{"formula": "orthorhombic silica", "sg": "Pna21, orthorhombic", "case": "(010) facet, 7.1 Å thick film", "xc": "DFT-PBEsol", "average nearest-neighbor distance ⟨dNN⟩ [Å]": 1.585, "separation of the film's two opposite outermost atomic planes [Å]": 5.873, "minimum atomic pair distance r_min [Å]": 1.521}